First-principles data

Zn on Ga's site next to interstitial Be in wurtzite GaN (P63mc) (in its lowest form at each charge) was studied in r²SCAN (remark: not checked against measurements), where its relaxation volume (charge state +1, electron reservoir at the VBM) equals 6.8 Å³, its relaxation volume in charge state +1 with the Fermi level at the conduction band minimum equals 12.5 Å³, its strain derivative of the defect formation energy, dE_f/dε, for biaxial tension in the (001) plane, q = +1, E$_F$ at the VBM equals -91 meV/%, its minimum ∂E$_{form}$/∂ε over orientations, uniaxial tension along [100] with lateral relaxation, charge state +1, Fermi level at E$_v$ equals -33 meV/% and its max ∂E$_{form}$/∂ε for [100] uniaxial stress, tension positive, maximum taken over orientations, charge state q = +1, ε$_F$ = VBM equals -25 meV/%.